{"compound": "WNiSi", "space_group": "Pnma", "system": "(112) surface, no spin", "method": "r2SCAN meta-GGA", "workfunction [eV]": 4.86}
{"compound": "LiCu6Au12(11-20) surface", "space_group": "R-3", "method": "r2SCAN meta-GGA", "workfunction [eV]": 4.45}
{"compound": "HfRh3B(100) surface", "space_group": "Pm-3m", "method": "r2SCAN+rVV10", "workfunction [eV]": 3.85}
{"compound": "Cr3Si-type Nb3Al(110) surface", "method": "r2SCAN+rVV10", "workfunction [eV]": 4.10}